Calculated properties

Task: estimate the r2SCAN meta-GGA result for MoSiC2 (space group P6_3mc, hexagonal).
Answer: volume 11.6 Å³/atom

Task: estimate the PET-OMat-S (machine-learned potential) result for GaPd4 (space group Cmmm, orthorhombic).
Answer: formation energy -0.31 eV/atom

Task: estimate the WC result for C40 chromium disilicide (space group P6_222, hexagonal) ([11-20] axis strained uniaxially by +4.5%).
Answer: calculated smallest direct gap 0.438 eV
In experiments on unstrained CrSi2 (P6222), the smallest direct gap is 0.67 eV (optical absorption).

Task: estimate the DFT (PBEsol) result for Sr2OI2 (space group Ibam, orthorhombic) (biaxially strained by +1% in the (100) plane) (remark: without LO-TO splitting).
Answer: highest zone-center phonon 443 cm-1